Calculated properties

amorphous Ga0.7Ti0.3O1N0.43 on monolayer MoS2 by r2SCAN with hybrid band edges (remark: a learned potential made the glass; this method failed its lab check) => electron barrier 0.887 eV, hole barrier 1.184 eV
titanium aluminide (101) bonded to zirconium carbide (001) by r2SCAN+rVV10 (remark: this method failed its lab check) => work of separation 2.57 J/m², work of adhesion (at most twice the metal's surface energy) 2.57 J/m², contact angle 75 degrees
amorphous hafnium oxide–Pt<sub>3</sub>Ta interface by r²SCAN (remark: a learned potential made the glass; this method failed a lab check: effective work function on HfO₂) => effective work function 4.534 eV
tetragonal Ti<sub>5</sub>Te<sub>4</sub>(110) on a trigonal GST(0001) substrate by r2SCAN+rVV10 => shortest distance across 2.93 Å, interface dipole -0.34 eV
cubic SiGe(110)/rhombohedral calcium stannate (10-14) heterointerface by r2SCAN+rVV10 with HSE06 band edges => valence offset (film less substrate) 3.85 eV, conduction offset (film less substrate) 0.05 eV
Cu3Au(111) on V-ended VB2(0001) (aluminium diboride structure) by r2SCAN+rVV10 => work of separation 3.97 J/m², work of adhesion (at most twice the metal's surface energy) 3.26 J/m², contact angle 0 degrees, spacing 2.04 Å
film of hexagonal LaGa<sub>2</sub>(10-11) on cubic boron nitride (110) by r2SCAN+rVV10 with HSE06 band edges (remark: this method failed a lab check: a barrier's change between two metals on one substrate) => electron barrier 2.29 eV, hole barrier 3.50 eV
Se in place of Ge or Si at the interface of Si0.75Ge0.25 on Si(001), 1.69×10¹⁴ per cm² by r²SCAN (remark: the alloy is an ordered stand-in) => segregation energy (from the interior of Si) -0.05 eV, segregation energy (from the interior of Si0.75Ge0.25) 0.01 eV, partition energy (inside Si0.75Ge0.25 less inside Si) -0.05 eV
InGaAs<sub>2</sub>(001)/MgAu interface by r2SCAN with HSE06 band edges (remark: this method failed its lab check) => electron barrier -0.23 eV, hole barrier 0.75 eV
orthorhombic calcium zirconate (010) on a cubic copper(100) substrate by r2SCAN+rVV10 (remark: it rests on a soft mode; an idealized interface; this method failed its lab check) => inverse interface capacitance with relaxed ions 0.8 m²/F, added equivalent oxide thickness with relaxed ions 0.3 Å
rhombohedral strontium cyanamide (01-12) on a monoclinic Y<sub>2</sub>MoO<sub>6</sub>(010) substrate by r2SCAN+rVV10 => work of separation 1.15 J/m², shortest distance across 2.29 Å, interface dipole -1.41 eV
PtSi on Si(001), with segregated Ca by r²SCAN => interface energy 0.37 J/m²
cubic cuprous oxide (111)/hexagonal lithium niobite (0001) heterointerface by r2SCAN+rVV10 with HSE06 band edges => valence offset (film less substrate) -1.32 eV, conduction offset (film less substrate) -1.73 eV
amorphous alumina–crystalline Ti<sub>3</sub>Mo interface, with 7 interfacial O atoms per nm² by r²SCAN (remark: a learned potential made the glass; this method failed its lab check) => effective work function 3.874 eV
C occupying the Si site at the SiO<sub>2</sub>/Si(111) boundary, graded model, sheet concentration of 1.95×10¹⁴ atoms/cm² by HSE06 (remark: energies inside the oxide are probably several eV too high; an idealized interface; this method failed its lab check) => energy relative to the main interface site (in place of Si, in the interior of Si) 0.37 eV, energy relative to the main interface site (in place of Si, in the third atomic layer of Si) 0.02 eV, energy relative to the main interface site (in place of Si, in the second atomic layer of Si) 0.00 eV, energy relative to the main interface site (in place of Si, in the interior of SiO2) 4.26 eV
tetragonal BaZrN<sub>2</sub>(001)/cubic iridium triphosphide (100) heterointerface by r2SCAN+rVV10 with HSE06 band edges => valence offset (film less substrate) -0.81 eV, conduction offset (film less substrate) 0.48 eV
tetragonal magnesium germanium arsenide (110) on a tetragonal digallium pentatelluride (101) substrate by r2SCAN+rVV10 => work of separation 0.89 J/m², shortest distance across 2.39 Å, interface dipole 0.19 eV
gallium nitride (0001)/YCo<sub>3</sub> interface by r2SCAN with HSE06 band edges (remark: this method failed its lab check) => electron barrier 1.11 eV, hole barrier 2.04 eV
P-1 HfZrO4(101) on Fm-3m Pt(100) by r2SCAN+rVV10 (remark: an idealized interface; this method failed its lab check) => inverse interface capacitance with relaxed ions 0.8 m²/F, added equivalent oxide thickness with relaxed ions 0.3 Å
tungsten(110) bonded to thorium dioxide (111) by r2SCAN+rVV10 => spacing 1.43 Å
cubic indium phosphide (100)/cubic zinc selenide (100) heterointerface, coincidence cell 2 by r2SCAN+rVV10 with HSE06 band edges => valence offset (film less substrate) 0.10 eV
cubic cobalt(100) on a tetragonal dihafnium silicide (101) substrate by r2SCAN+rVV10 => work of separation 3.89 J/m², shortest distance across 2.33 Å, contact potential 0.99 eV
cubic sodium sulfide (111) on a rhombohedral Te<sub>4</sub>O<sub>9</sub>(0001) substrate by r2SCAN+rVV10 => work of separation 0.61 J/m², shortest distance across 2.32 Å, interface dipole -1.22 eV
MgSSe (87.5% Se)/cadmium sulfide interface, pseudomorphic on InP(001) by HSE06+SOC => electron barrier from the first layer into the second -1.238 eV, hole barrier from the first layer into the second -0.245 eV, calculated first layer's gap 3.575 eV, calculated second layer's gap 2.092 eV